Simulation summary

| Crystal | Symmetry | System | Functional | Remark | Result | measured |
|---|---|---|---|---|---|---|
| TaPtS3Se | P3m1 | - | DFT-r2SCAN | doubtful: it includes the strain energy of another functional's geometry | formation energy -0.75 eV/atom | - |
| V4MnIr5 | P4/mmm | - | DFT-PBEsol | - | formation energy -0.43 eV/atom | - |
| Cd2Sn3O8 | C2/m | - | DFT-PBEsol | - | Debye temperature from elastic constants 321.6 K | - |
| Pb3Mg2S5 | C2/m | - | DFT-HSE06 | - | computed band gap 1.55 eV | - |
| CdGeN2 | R-3m | - | DFT-PBEsol | - | DOS within ~0.2 eV of E_F 0.176 states/eV per atom; Fermi velocity averaged over the Fermi surface 2.656 10⁵ m/s; single-crystal elastic constant C11 97.14 GPa; single-crystal elastic constant C12 51.19 GPa; single-crystal elastic constant C13 69.75 GPa; single-crystal elastic constant C33 243.2 GPa | - |
| BaSrPbF6 | Imm2 | -1% uniaxial strain along [100] | optPBE-vdW | - | computed band gap 5.01 eV | - |
| In7AlSb8 | Amm2 | -2% uniaxial strain along [010] | DFT-PBEsol | - | V/N 33.7 A^3/atom | - |
| rutile SnO2 | P42/mnm | +3% biaxial strain in the (100) plane | DFT-HSE06 | - | computed smallest direct gap 2.555 eV; hole conductivity effective mass (directional harmonic mean) 1.540 m₀; strain energy 19.73 meV atom⁻¹; mean biaxial stress (tension positive) 8.641 GPa | unstrained SnO2 (rutile, P42/mnm): band gap 3.7 eV |
| Ir7Al | I4/mmm | - | MS0 | - | DOS within ~0.2 eV of E_F 0.739 states/eV per atom | - |
| Cs2AlGaC4O12 | P-1 | +1% uniaxial deformation along [100] | DFT-r2SCAN | - | median optical excitation energy 13.16 eV; strain energy 0.446 meV atom⁻¹; stress along the uniaxial loading direction (positive for tension) 1.270 GPa | - |
| CaIr2In7 | I4/mmm | - | DFT-r2SCAN | - | single-crystal elastic constant C33 99.36 GPa; single-crystal elastic constant C44 31.04 GPa; ν_H 0.321; longitudinal sound speed in the polycrystalline material 3.633 km/s; shear sound speed (polycrystalline) 1.865 km/s; Debye temperature from elastic constants 219.3 K | - |
| Lu3Zn4Si2 | P-62m | - | DFT-PBEsol | - | formation energy -0.58 eV/atom | - |
| CdZn3S3Se | Pmm2 | - | DFT-r2SCAN | - | formation energy -0.89 eV/atom | - |
| C8H6Se2 | P21/c | at 3 GPa | GLLB-SC | - | hole conductivity effective mass (directional harmonic mean) 2.223 m₀ | - |
| W2Mo2CrC5 | Amm2 | -4.5% (001) biaxial strain | DFT-r2SCAN | - | DOS within ~0.2 eV of E_F 0.183 states/eV per atom; mean biaxial stress (tension positive) -45.08 GPa | - |
| ruthenium tetraoxide (RuO4) | C2/c | at 3 GPa | r²SCAN+D3(BJ) | - | V/N 12.9 A^3/atom | - |
| Cd2Mn2SSe3 | P1 | +1.2% uniaxial strain along [001] | DFT-PBEsol | - | maximum site-projected spin moment 4.133 μ_B; strain energy 0.445 meV atom⁻¹; stress along the uniaxial loading direction (positive for tension) 0.501 GPa | - |
| Pd2Si | P-62m | -1% biaxial strain in the (11-20) plane | DFT (LDA) | - | DOS within ~0.2 eV of E_F 0.206 states/eV per atom | - |
| hafnium(IV) chloride (HfCl4) | P2/c | -1% (001) biaxial strain | rev-vdW-DF2 | - | average electron effective mass 2.45 m₀ | - |
| MgY2Te4 | R-3m | in the unit cell of MgBi2Te4 | r²SCAN+D3(BJ) | - | Hill shear modulus 17.74 GPa; polycrystalline Young's modulus (Hill) 44.08 GPa; single-crystal elastic constant C11 69.07 GPa; single-crystal elastic constant C12 18.17 GPa; single-crystal elastic constant C13 12.49 GPa | - |
| WRu2Co | R-3m | - | DFT-r2SCAN | - | formation energy 0.21 eV/atom | - |
| Ta4V6GeSi | P-3m1 | +1% (0001) biaxial strain | DFT-PBEsol | - | computed band gap 0.00 eV | - |
| Co5Ga4Al | P4/mmm | +0.75% uniaxial deformation along [110] | DFT-PBEsol | - | V/N 11.4 A^3/atom | - |
| NiZrGeAs | P4/nmm | - | PET-OMat-S (machine-learned potential) | without LO-TO splitting | maximum zone-center phonon frequency (no LO-TO splitting) 251 cm^-1 | - |
| RuCoCu2Al6 | P3m1 | - | mBEEF | doubtful: it includes the strain energy of another functional's geometry | formation energy -0.47 eV/atom | - |
| hcp Ru | P63/mmc | - | PBEsol+DMFT | - | maximum long-time d-shell magnetic moment in the paramagnetic phase 0.056 μ_B; largest instantaneous d-shell magnetic moment 1.585 μ_B; quasiparticle mass enhancement factor m*/m_b 1.186 | - |
| In3AlSbP2As | Ima2 | +1% (001) biaxial strain | DFT-PBEsol | doubtful: the gap is so narrow that the bands may be crossed or inverted | computed smallest direct gap 0.087 eV | - |
| Sr2Mo2CP2 | C2/m | - | optB88-vdW | - | DOS within ~0.2 eV of E_F 0.679 states/eV per atom | - |
| LiHg2AlSe4 | I-4 | - | HSE12+SOC | - | computed band gap 2.02 eV | - |
| Sb2STe2 | P2/m | -2% uniaxial deformation along [010] | B3PW91 | - | computed smallest direct gap 1.091 eV; median optical excitation energy 2.624 eV | - |
| ReWTe4 | P-3m1 | - | OFR2 | - | computed band gap 0.00 eV | - |
| Hf4B2GeZn | P-6m2 | on the lattice of Hf4C2GeZn | DFT-r2SCAN | - | DOS within ~0.2 eV of E_F 0.504 states/eV per atom | - |